DFT results

- AlInO3 in #160, (0001)-plane biaxial strain: -1.5%: GW (G₀W₀@PBEsol) calculated band gap 4.27 eV